Calculated properties

Formula  Space group  Method  Remark  Mixing enthalpy with respect to I4/mmm TaPt8 and I4/mmm TaAg8 [meV/atom]
TaAg3Pt5  Imm2  PET-OMAD-S (machine-learned potential)  doubtful: the cell and its end members may not have kept one structure  -8.433
Ag5Pt3Ta  Imm2  GGA-PBEsol  doubtful: the cell and its end members may not have kept one structure  -74.45